Simulation summary

Crystal & System & Theory & Remark & Result \\
\hline
low-density non-crystalline InGaZnO$_{4}$ (mass density 4.75 g/cm³) & O atom (bonded to 2 In, 1 Ga and 1 Zn at 1.87 to 2.24 Å), pristine, quenched model 8 & r²SCAN with semicore states & such values missed their lab check; a learned potential made the glass; the sign means little, as η is near 1 & nuclear quadrupole coupling constant C_Q of ¹⁷O -2.65 MHz \\
amorphous SiO2 with 4.1 OH per nm² & reaction O-[C3H9Si]* + Si2Cl6 → O-Si(SiCl3)Cl2* + [C3H9Si]Cl at a full inhibitor layer of (dimethylamino)trimethylsilane (bound by SiMe3(NMe2) + H* → SiC3H9* + C2H7N; 2.8 per nm²), 1.45 nm² cell, gas at 10 Pa & transition-state theory on ωB97M-V//r²SCAN+rVV10 & not checked against measurements; an unconfirmed saddle; one patch of a glass that a learned potential made; the slab has a lower form; with estimated vibrations & Arrhenius activation energy of the surface reaction starting from the adsorbed state at 400 °C 1.93 eV; log10 k$_{fwd}$ (k$_{fwd}$ in s⁻¹, adsorbed reactant) at 400 °C -2.9; log10 of the back-reaction rate constant in s⁻¹ at 400 °C -0.9; log10 of the reaction probability per surface collision at 400 °C -16.4 \\